Formula, Symmetry, Method, V/N [Å3/atom]
MoWGe4, Cmmm, r2SCAN+SOC, 15.1